Simulation summary

## CrTa5N6 (space group P-31m)
GGA-PBE results
density: 13.68 g/cm³
mean distance to the nearest neighbour: 2.195 Å
lattice constant a: 5.023 Å
lattice constant c: 5.784 Å
mean distance from the Cr site to its 6 nearest neighbours: 2.178 Å

## ordered Cd0.875Zn0.125Te (space group P3m1)
HSE06@PBE results
computed smallest direct gap: 1.462 eV

## Ni2Pt3Fe (space group Pmmm)
GGA-PBE results
longest distance from Ni to its first shell of neighbours: 2.717 Å

## Al4TiLa (space group P6/mmm)
r2SCAN+SOC results
volume: 20.1 Å³ per atom